DFT results

Compound & Space group & Case & Functional & Result \\
\hline
AuNi$_3$Sn$_3$(010) & Cm, #8 & film thickness 8.0 Å & PBEsol & density of states within about 0.2 eV of the Fermi level 0.632 states/eV per atom \\
AgMg$_4$Sc$_3$(110) & P4/mmm, #123 & film thickness 12.3 Å & HSE06 & density of states within about 0.2 eV of the Fermi level 0.670 states/eV per atom \\
AgAu$_4$Pd$_4$(100) & I4/mmm, #139 & film thickness 12.7 Å & rev-vdW-DF2 & density of states within about 0.2 eV of the Fermi level 0.780 states/eV per atom \\
PdTa$_5$(100) & Cmmm, #65 & film thickness 4.6 Å & r2SCAN & density of states within about 0.2 eV of the Fermi level 1.250 states/eV per atom \\
Ti2FeAl3 & P63/mmc & (10-10) surface, 13.1 Å film & r2SCAN & density of states within about 0.2 eV of the Fermi level 0.641 states/eV per atom; spin polarisation near the Fermi level -6.49 %; largest spin moment on one atom 1.994 μB \\
L12 Pt$_3$Sn(311) & Pm-3m, #221 & film thickness 4.8 Å & r2SCAN+D3(BJ)-ATM+SOC & density of states within about 0.2 eV of the Fermi level 0.684 states/eV per atom \\
Ag$_2$BaGe$_2$ & - & thin (100)-oriented layer, ~9 Å thick, outermost Ag replaced by Cu & HSE06 & density of states within about 0.2 eV of the Fermi level 0.341 states/eV per atom \\
Cs$_2$F$_6$KNi(110) & Fm-3m, #225 & film thickness 12.5 Å & WC & density of states within about 0.2 eV of the Fermi level 0.586 states/eV per atom; spin polarisation near the Fermi level -36.69 %; largest spin moment on one atom 1.936 μB \\